Simulation summary

compound	case	theory	remark	reaction energy of the ligand's uptake [eV]
six-coordinate site of α-AlF3(01-12)	reaction AlCl* + F* + HCl(g) → AlCl2* + HF(g) at a top Al atom (originally bonded to 6 F), 1.92 nm² cell	RPBE//r2SCAN+rVV10	not checked against measurements; a state may be metastable	1.16